{"formula": "a-InGaZnO₄ cooled at a rate of 3 × 10¹² K/s", "case": "O atom (neighbours In at 2.06 Å (which has 5 O), In at 2.12 Å (5 O), In at 2.20 Å (6 O); 2.49 Å from the defect) at interstitial H (charge -1; as H on metal; nearest metals Zn at 1.7 Å, In at 1.8 Å, In at 2.8 Å, Ga at 3.3 Å and Zn at 3.5 Å)", "xc": "HSE06 ΔSCF on r²SCAN geometries", "remark": "not checked against measurements; a learned potential made the glass; usually not the lowest form at this charge; without the cell's charged background, about 0.2 eV higher per unit of positive charge", "core-level O 1s binding-energy shift (relative to its element's mean in the defect-free film) [eV]": -0.17}
{"formula": "carbon–magnesium neutral-atom pair in isolation", "case": "lowest electronic state found, head-on collision, by centre-of-mass energy", "xc": "scalar-relativistic MP2", "remark": "not checked against measurements", "distance of closest approach (at 1000 eV) [Å]": 0.2705, "distance of closest approach (at 3000 eV) [Å]": 0.1469}
{"formula": "atomic Cl on W(110)", "xc": "detailed balance with unit sticking on rev-vdW-DF2", "remark": "this method missed its lab check on binding energies", "log10 of the desorption rate constant in s⁻¹ (200 °C)": -30.4, "log10 of the desorption rate constant in s⁻¹ (300 °C)": -22.6, "log10 of the desorption rate constant in s⁻¹ (400 °C)": -17.1}
{"formula": "a-Si₃N₄ slab terminated by NH₂ (4.3 nm⁻²) and NH (4.3 nm⁻²)", "case": "reaction Ru(PhEt)(Et-chd) → Ru(PhEt)* + Et-chd (Ru(PhEt)(Et-chd) = (1-ethyl-1,4-cyclohexadiene)(ethylbenzene)ruthenium) at a full inhibitor layer of acetylacetone (enol) (bound by Hacac + NH2* → C5H7O2* + NH3; 3.4 per nm²), less one molecule per cell,, 1.16 nm² cell, gas at 10 Pa", "xc": "transition-state theory on optB88-vdW//r²SCAN+rVV10", "remark": "not checked against measurements; from a constrained structure, not a true saddle; its edge-sharing tetrahedra may be unusually reactive; one patch of a glass that a learned potential made; the slab has a lower form; with estimated vibrations", "log10 of the net rate per site in s⁻¹, ignoring competing reactions (150 °C)": -18.4, "log10 of the net rate per site in s⁻¹, ignoring competing reactions (250 °C)": -13.8, "log10 of the net rate per site in s⁻¹, ignoring competing reactions (350 °C)": -10.8}
{"formula": "Ni in place of one Cu atom 2.1 Å below the Cu(111) surface", "xc": "BEEF-vdW on rescaled rev-vdW-DF2 geometries", "remark": "the same calculation in rev-vdW-DF2 missed its lab check on pure metals", "substitution energy (Ni taken from ferromagnetic solid Ni, Cu returned to solid Cu) [eV]": -0.01, "segregation energy (from the like site 4.1 Å deep, negative if this site is favored) [eV]": 0.05}
{"formula": "SiH₃SiH₂* on O-precovered Mo(110), 8.0 O nm⁻²", "case": "1.12 nm² cell", "xc": "RPBE//rev-vdW-DF2", "remark": "the same calculation in rev-vdW-DF2 missed its lab check on clean surfaces; the layer rearranges into a higher form than its reference, and a lower one may exist; an adsorbate has partly split", "formation energy (against SiH4(g) and H2(g)) [eV]": -0.93, "change in adsorption energy from the clean surface (positive if weaker) [eV]": 0.67}
{"formula": "4H-SiC", "sg": "P6₃mc, #186", "case": "interstitial H atom adjacent to an interstitial N atom (Hᵢ–Nᵢ), 4H polytype, charge 0, Cs symmetry, atom: the defect's N, with 1 C and 2 Si as neighbours", "xc": "r²SCAN", "single-atom (Einstein) wavenumber (stiffest axis, with all other atoms held) [cm-1]": 1071, "single-atom (Einstein) wavenumber (middle axis, with all other atoms held) [cm-1]": 906, "single-atom (Einstein) wavenumber (softest axis, with all other atoms held) [cm-1]": 330}
{"formula": "a Si dangling bond (backed by two Si and one O) near the interface of HfO2/SiO2 on Si(001)", "case": "0.5 Å into the Si from interface 4, the lower (001) face of Si against SiO2, total charge 0, reaction: Si• + H2 → Si-H + H", "xc": "r²SCAN", "remark": "one path at one site in one model; the released atom ends up bonded, not free; only H's modes are counted; the same calculation in HSE06 missed its lab check", "zero-point correction to the forward barrier (with hydrogen) [eV]": -0.151, "zero-point correction to the forward barrier (with deuterium) [eV]": -0.107, "zero-point correction to the reverse barrier (with hydrogen) [eV]": -0.165, "zero-point correction to the reverse barrier (with deuterium) [eV]": -0.117, "zero-point correction to the reaction energy (with hydrogen) [eV]": 0.014, "zero-point correction to the reaction energy (with deuterium) [eV]": 0.010}
{"formula": "the reaction Si2H6* → SiH3SiH2* + H* on Ir(111) precovered with 13.6 F per nm²", "case": "1.03 nm² cell", "xc": "optB88-vdW//rev-vdW-DF2", "remark": "not checked against measurements; an adsorbed state may be short-lived; it may split as it lands", "reaction energy (each species adsorbed separately) [eV]": -0.02}
{"formula": "an isolated pair of neutral C and Xe atoms", "case": "lowest electronic state found, spin-unrestricted", "xc": "scalar-relativistic r²SCAN", "net number of unpaired spins (1.6 Å apart)": 2, "net number of unpaired spins (1.8 Å apart)": 2, "net number of unpaired spins (2 Å apart)": 2, "net number of unpaired spins (2.2 Å apart)": 2, "net number of unpaired spins (2.4 Å apart)": 2}
{"formula": "CHF₃ on freestanding 1L-WSe₂", "case": "coverage 0.66 per nm², intact", "xc": "r²SCAN+rVV10", "deformation energy of the surface [eV]": 0.00, "deformation energy of the adsorbate [eV]": 0.00, "interaction energy of the deformed adsorbate and surface [eV]": -0.19, "nonlocal dispersion term of the adsorption energy [eV]": -0.14, "zero-point energy change on adsorption [eV]": 0.01, "highest harmonic wavenumber of the adsorbate [cm-1]": 3093}
{"formula": "amorphous oxide with a metal composition of In:Ga:Zn = 5:1:6", "case": "In atom (bonded to 5 O at 2.07 to 2.20 Å), defect-free, quenched sample 1", "xc": "HSE06 on r²SCAN geometries", "remark": "such values missed their lab check, which had only other elements; a learned potential made the glass", "quadrupole coupling C_Q of ¹¹⁵In [MHz]": 191}
{"formula": "gas-phase reaction BiCl2(NMe2) → BiCl2 + NMe2", "xc": "PBE0-D3(BJ)", "remark": "not checked against measurements", "bond dissociation enthalpy at 298 K [kJ/mol]": 178.5, "reaction entropy at 298 K and 1 bar [J/(mol K)]": 179}
{"formula": "elementary step CH₃CH₂CH₃* → CH₃CH₂CH₂* + H* on the Si-terminated (210) surface of HfSi (cell with b < c < a)", "xc": "optB88-vdW//rev-vdW-DF2", "remark": "the same calculation in rev-vdW-DF2 missed its lab check", "activation barrier from the adsorbed reactant [eV]": 1.14, "energy of the transition state relative to the gas-phase reactant [eV]": 0.60}
{"formula": "gaseous Ti(NMe2)3", "case": "name: tris(dimethylamido)titanium", "xc": "PBE0-D3(BJ)//ωB97X-D3(BJ)", "remark": "not checked against measurements; a ground state's spin is unsure", "adiabatic electron affinity [eV]": 0.08, "anion vertical detachment energy [eV]": 0.54}
{"formula": "Ge_2O≡Ge dangling bond near the Ge(001)/GeO₂ interface", "case": "0.9 Å into the Ge from interface 1, total charge 0, reaction: Ge-H + H′2 → Ge-H′ + HH′", "xc": "r²SCAN", "remark": "one path at one site in one model; an end point may not be fully relaxed; more than one step, with one saddle converged; the path dips below its end; not checked against measurements", "reverse barrier [eV]": 2.67}
{"formula": "wurtzite ZnS with Mg on 8.33% of the cation sites", "case": "stress-free, one quasi-random Zn44Mg4S48 cell, single domain", "xc": "GGA-PBEsol", "remark": "not checked against measurements", "elastic constant C11 [GPa]": 121, "elastic constant C12 [GPa]": 59, "elastic constant C13 [GPa]": 46, "elastic constant C33 [GPa]": 142, "elastic constant C44 [GPa]": 27}
{"formula": "the gas-phase dissociation C2F5Br → CF2BrCF2 + F", "case": "parent molecule: bromopentafluoroethane", "xc": "B2GP-PLYP-D3(BJ)//ωB97X-D3(BJ)", "remark": "not checked against measurements", "bond dissociation energy at 0 K [eV]": 5.15}
{"formula": "sodium–tellurium neutral-atom pair in isolation", "case": "lowest electronic state found, head-on collision, by centre-of-mass energy", "xc": "scalar-relativistic LDA", "remark": "not checked against measurements", "distance of closest approach (at 1 eV) [Å]": 1.944, "distance of closest approach (at 3 eV) [Å]": 1.804, "distance of closest approach (at 10 eV) [Å]": 1.550, "distance of closest approach (at 30 eV) [Å]": 1.270, "distance of closest approach (at 100 eV) [Å]": 0.991, "distance of closest approach (at 300 eV) [Å]": 0.758}
{"formula": "gas-phase reaction NbCl4 → NbCl3 + Cl", "xc": "a collision-limit estimate on ωB97M-V//PBE0-D3(BJ) with Lindemann falloff", "remark": "not checked against measurements", "log10 of an upper bound on the rate constant in s⁻¹ (300 °C, in 100 Pa of N2)": -19.4}
{"formula": "an O vacancy in amorphous In-Ga-Zn oxide (In:Ga:Zn = 1:1:4)", "case": "156-atom sample no. 4, Fermi level at the conduction band minimum, against ½O2", "xc": "DD-PBE0", "remark": "a learned potential made the glass; not checked against measurements; corrected for the glass's own relaxation", "formation energy at the most stable site (charge +2) [eV]": 3.12, "formation energy at the most stable site (charge 0) [eV]": 2.42}
{"formula": "4-cation-layer α-Al₂O₃(101̄0) slab (corundum, R3̄c) in vacuum", "case": "indexed on a 4.8 × 4.8 × 13.0 Å cell, bare", "xc": "r²SCAN+rVV10", "remark": "not checked against measurements; the film left that phase as it relaxed, and what it became depends on the search", "effective coordination number in cation layer 1 (counted from the surface, mean of both faces)": 3.9, "effective coordination number in cation layer 2 (counted from the surface, mean of both faces)": 4.7}
{"formula": "anatase-type TiO₂", "case": "(001) film at 0% biaxial strain, space group I41/amd, the ideal anatase cell's axes a ≤ b", "xc": "r²SCAN+rVV10", "remark": "this method missed its lab check; r2SCAN+rVV10 missed a lab check of how strain shifts anatase's soft mode", "soft-mode frequency along a [cm-1]": 239, "soft-mode frequency along b [cm-1]": 239, "soft-mode frequency along c [cm-1]": 340, "soft-mode share of the ionic permittivity along a": 0.82, "soft-mode share of the ionic permittivity along b": 0.82, "soft-mode share of the ionic permittivity along c": 1}
{"formula": "surface obtained from bare a-HfO₂ by exchanging 5.0 O per nm² for 2 F apiece", "case": "1.20 nm² cell", "xc": "r²SCAN+rVV10", "remark": "a rebuilt layer, which a real surface needn't reach; one patch of a glass that a learned potential made", "number of broken back bonds in the cell": 1}
{"formula": "F-43m 3C-SiC with As impurities filling 3.7% of the C sites (N_As = 1.8×10²¹ cm⁻³)", "case": "periodic array of neutral dopants, at the undoped r2SCAN lattice, no spin-orbit coupling", "xc": "LAK on r²SCAN geometries", "remark": "not checked against measurements", "Fermi level above the conduction band edge (undoped host with as many electrons in jellium) [eV]": 0.699}
{"formula": "CsCl-type RuAl(110) / one sheet of h-BN / CsCl-type RuAl(110) junction", "case": "listed from the bottom up, matched at 5:12:5 surface cells, strained by up to 1.4%, each crystal's close-packed rows turned from the last one's by 5° then 5°, taking the sheet's zigzag rows", "xc": "LDA + Landauer transport", "remark": "the same calculation in r2SCAN missed its lab check on sharp joins of pure metals; an idealized interface; a layer is distorted or partly rebuilt; its magnetic state is unsure", "specific resistance [fΩ m²]": 5.09, "mean electron reflection probability [%]": 87.4, "Landauer conductance per area [×10¹⁵ S/m²]": 0.1716}
{"formula": "a shorted capacitor of wurtzite ZnO (0001) between Si-ended CoSi2(111) electrodes", "case": "8 cation planes thick, fluorite-type CoSi2 strained to fit the film, abrupt single-domain model", "xc": "PBEsol on r²SCAN+rVV10 geometries", "remark": "the same calculation in r2SCAN+rVV10 missed its lab check; an electrode reconstructed; carriers spilled into the film in r2SCAN+rVV10, so barriers and fields reflect a pinned band edge, not the interface; includes any change in the interface's bonding", "change in the electron barrier on polarization switching (pointing away from the electrode minus toward it) [eV]": -0.82}
{"formula": "A-type La₂O₃", "case": "Mn replacing La (MnLa), net spin 2 μB at charge +4 and 1 μB at charge +3", "xc": "HISS", "remark": "the spin is unsure; may be a broken-symmetry spin state; such values missed their lab check", "relaxation energy (charge +4, from the geometry of charge +3) [eV]": 1.14, "Huang Rhys factor (charge +4, from the geometry of charge +3)": 45, "effective phonon energy (charge +4, along the +4/+3 configuration coordinate) [meV]": 21, "relaxation energy (charge +3, from the geometry of charge +4) [eV]": 1.25, "Huang Rhys factor (charge +3, from the geometry of charge +4)": 45, "effective phonon energy (charge +3, along the +4/+3 configuration coordinate) [meV]": 23}
{"formula": "gaseous AlH3(PMe3)", "case": "name: trihydrido(trimethylphosphine)aluminium", "xc": "binary-encounter-Bethe (BEB) theory on Hartree-Fock orbitals with an ωB97M-V threshold", "remark": "not checked against measurements", "peak total electron-impact ionization cross section [Å²]": 16.8, "electron energy at the peak of the ionization cross section [eV]": 64}
{"formula": "SiHBr* → SiH* + Br* on the Si-terminated Mo₃Si(110) surface", "xc": "RPBE//rev-vdW-DF2", "remark": "not checked against measurements", "reaction energy (each species adsorbed separately) [eV]": 0.10}
{"formula": "Pt(111)/Pca2_1-Hf₀.₅Zr₀.₅O₂(111)/Pt(111) junction in short circuit", "case": "6 cation planes thick, ordered alloy, fcc Pt strained to fit the film, abrupt single-domain model, polarization counted from cubic fluorite", "xc": "PBEsol on r²SCAN+rVV10 geometries", "remark": "not checked against measurements; an electrode reconstructed", "out-of-plane electric field in the film (negative if it opposes the polarization) [MV/cm]": 0.1}
{"formula": "SrAu₃Al₂", "sg": "Pnma, #62", "case": "r2SCAN structure, axes b < c < a", "xc": "r²SCAN + SOC", "product ρλ of resistivity and mean free path (constant mean free path, along a) [×10⁻¹⁶ Ω m²]": 31.7, "product ρλ of resistivity and mean free path (constant mean free path, along b) [×10⁻¹⁶ Ω m²]": 25.0, "product ρλ of resistivity and mean free path (constant mean free path, along c) [×10⁻¹⁶ Ω m²]": 26.6, "product ρλ of resistivity and mean free path (constant mean free path, from the conductivity's mean over directions) [×10⁻¹⁶ Ω m²]": 27.5}